Computed values

Cu3Sr2O5 in Cmmm by DFT (PBEsol) -> D(E) averaged from about 0.4 eV below to about 0.4 eV above EF 0.266 states/eV per atom
Sn2Ni2BaO7 in I4/mmm, neutral Vac_O (6-fold site), supercell of 24 atoms by PBEsol+DMFT (remark: not the ground state) -> largest long-lived d-shell local moment in the paramagnetic state 1.890 Bohr magnetons, largest instantaneous d-shell magnetic moment 1.919 Bohr magnetons
Fe2Ca2O4BrCl in Cm by DFT (PBEsol) -> E_f -2.0 eV/atom
Mg2NiGa3 in Cmcm, (010) surface, 4.2 Å film by PET-OMat-S (machine-learned potential) -> γ_surf 1.0 J/m²
MoSSe in Pmmn, two-dimensional crystal, 1-layer-thick film by r2SCAN+D3(BJ) -> cleaving energy 0.4 J/m²
WTi2Si2 in P4/mbm by DFT (PBEsol) -> D(E) averaged from about 0.2 eV below to about 0.2 eV above EF 0.403 states/eV per atom, modulus of rigidity (Hill average) 126.2 GPa, E_VRH 310.8 GPa, C11 387.3 GPa, C12 141.3 GPa, C13 117.9 GPa
thortveitite-type Lu2Si2O7, Pt_Si, 1 of 6 replaced by HSE06 hybrid DFT -> unit-cell parameter a 6.670 Å, unit-cell parameter b 8.867 Å, lattice parameter c 4.915 Å, mean dopant–neighbour distance over the 4 closest atoms 1.920 Å, change in cell volume per atom 2.651 %
Rb6Tl3AsP2 in C2 by PBEsol+D3 (remark: doubtful: it includes the strain energy of another functional's geometry) -> E_mix (ref. Rb2TlAs and Rb2TlP, both Amm2) 0.349 meV atom⁻¹
Zn3CdTe4 in P1 by r2SCAN meta-GGA -> unit-cell parameter a 4.392 Å, unit-cell parameter b 7.623 Å, lattice parameter c 7.636 Å
MgBa in P4/mmm, (101) slab, 12.1 Å thick by DFT (PBEsol) -> D(E) averaged from about 0.2 eV below to about 0.2 eV above EF 1.047 states/eV per atom
B1 GaN, Na_Ga, 1 of 27 replaced by r2SCAN+D3(BJ)-ATM+SOC -> substitution energy 2.3 eV
W3TaSe5Te3 in P3m1, neutral Vac_Te (site 1 of 3), pure-element reservoirs, 48-atom supercell by HSE06 hybrid DFT (remark: doubtful: it includes the strain energy of another functional's geometry) -> defect formation energy 2.6 eV